ZnO, Zn-site Co (CoZn), in its lowest form at each charge / HSE06 (remark: not checked against measurements) / V_rel (q = +1, EF = VBM) 0.9 Å^3 / relaxation volume in charge state +1 with the Fermi level at the conduction band minimum 3.5 Å^3 / sensitivity of the defect formation energy to biaxial tensile strain in the (001) plane, charge state +1, electron chemical potential at the VBM -25 meV/% / rate of change of the formation energy with uniaxial-stress tensile strain along [100], q = +1, Fermi energy at the valence band edge, lowest value over orientations -10 meV/% / upper limit over orientations of the formation energy vs. tensile strain slope, uniaxial stress along [100], charge +1, Fermi energy at the valence band edge -1 meV/%
MgO, complex formed by O-site N and the O vacancy (NO–VO), in its lowest form at each charge / HSE06 (remark: not checked against measurements) / V_rel (q = +1, EF = VBM) 7.3 Å^3 / relaxation volume in charge state +1 with the Fermi level at the conduction band minimum 17.7 Å^3 / lower bound over defect orientations of the formation energy change per unit tensile biaxial strain in the (001) plane, charge +1, Fermi level at VBM -116 meV/% / maximum dE_f/dε over defect orientations for biaxial tensile strain in the (001) plane, q = +1, EF at the VBM -81 meV/% / rate of change of the formation energy with uniaxial-stress tensile strain along [110], q = +1, Fermi energy at the valence band edge, lowest value over orientations -55 meV/% / upper limit over orientations of the formation energy vs. tensile strain slope, uniaxial stress along [110], charge +1, Fermi energy at the valence band edge -23 meV/%
Si, complex formed by Ga at a substitutional site and interstitial F (Ga_Si–F_i), in its lowest form at each charge / HSE06 / Ω_rel at q = 0 17.0 Å^3 / lower bound over defect orientations of the formation energy change per unit tensile biaxial strain in the (001) plane, defect charge 0 -135 meV/% / largest (most positive or least negative) strain derivative of the formation energy among defect orientations, (001) biaxial tension, q = 0 -128 meV/% / strain derivative of the defect formation energy for uniaxial stress along [110] (tensile strain positive), charge state 0, minimum over defect orientations -105 meV/% / rate of change of the formation energy with uniaxial-stress tensile strain along [110], q = 0, highest value over orientations -21 meV/%
wurtzite GaN [P63mc], F on N's site next to F on N's site, in its lowest form at each charge / DD-r2SCAN (remark: the pair may not be bound; not checked against measurements) / V_rel (q = +4, EF = VBM) 15.4 Å^3 / relaxation volume in charge state +4 with the Fermi level at the conduction band minimum 39.5 Å^3 / sensitivity of the defect formation energy to biaxial tensile strain in the (001) plane, charge state +4, electron chemical potential at the VBM -447 meV/% / rate of change of the formation energy with uniaxial-stress tensile strain along [100], q = +4, Fermi energy at the valence band edge, lowest value over orientations -162 meV/% / upper limit over orientations of the formation energy vs. tensile strain slope, uniaxial stress along [100], charge +4, Fermi energy at the valence band edge -145 meV/%
NiSi2 [Fm-3m], native Ni interstitial (Ni_i) / r2SCAN (remark: the real crystal may never be dilute in its defects) / point-defect relaxation volume from a 192-site supercell calculation 6.6 Å^3 / d_min(defect–Si) 2.41 Å / Bader net charge of the nickel atom forming the defect -0.12 e
CoSi [P213], Co-site Cu (CuCo) / r2SCAN / point-defect relaxation volume from a 216-site supercell calculation 2.6 Å^3 / d_min(defect–Si) 2.36 Å / Bader net charge of the copper atom forming the defect -0.14 e
zircon-type HfSiO4, complex formed by Si-site P and interstitial H (P_Si–H_i), in its lowest form at each charge / r2SCAN (remark: the pair may not be bound; not checked against measurements) / V_rel (q = +2, EF = VBM) 1.1 Å^3 / relaxation volume in charge state +2 with the Fermi level at the conduction band minimum 9.0 Å^3 / sensitivity of the defect formation energy to biaxial tensile strain in the (001) plane, charge state +2, electron chemical potential at the VBM -57 meV/% / rate of change of the formation energy with uniaxial-stress tensile strain along [100], q = +2, Fermi energy at the valence band edge, lowest value over orientations -58 meV/% / upper limit over orientations of the formation energy vs. tensile strain slope, uniaxial stress along [100], charge +2, Fermi energy at the valence band edge 4 meV/%
rock-salt ZrN [Fm-3m], Mn on Zr's site / PBEsol (remark: not checked against measurements) / defect relaxation volume -2.4 Å^3 / local moment of the impurity atom 3.8 Bohr magnetons / ΔM_tot (defective minus pristine cell) 4.0 Bohr magnetons / biaxial strain coefficient of the formation energy, (001) plane, tensile strain positive 64 meV/% / strain derivative of the defect formation energy under uniaxial tension along [100] 27 meV/%
rutile SnO2 [P42/mnm], Cu on Sn's site, in its lowest form at each charge / r2SCAN (remark: the spin is unsure; not checked against measurements) / Ω_rel at q = 0 -4.6 Å^3
Mo [Im-3m], Y at a substitutional site (YMo) / r2SCAN / point-defect relaxation volume from a 216-site supercell calculation 7.9 Å^3 / d_min(defect–Mo) 2.82 Å / Bader net charge of the yttrium atom forming the defect 1.24 e
GaAs, complex formed by Ga-site Cu and As-site O (CuGa–OAs), in its lowest form at each charge / HSE06 / Ω_rel at q = 0 -19.7 Å^3 / lower bound over defect orientations of the formation energy change per unit tensile biaxial strain in the (001) plane, defect charge 0 66 meV/% / largest (most positive or least negative) strain derivative of the formation energy among defect orientations, (001) biaxial tension, q = 0 120 meV/% / strain derivative of the defect formation energy for uniaxial stress along [110] (tensile strain positive), charge state 0, minimum over defect orientations 7 meV/% / rate of change of the formation energy with uniaxial-stress tensile strain along [110], q = 0, highest value over orientations 110 meV/%
C16 Al2Cu, Al-site W (WAl) / RPBE (remark: not checked against measurements) / defect relaxation volume -3.9 Å^3 / biaxial strain coefficient of the formation energy, (001) plane, tensile strain positive 0 meV/% / strain derivative of the defect formation energy under uniaxial tension along [100] 0 meV/%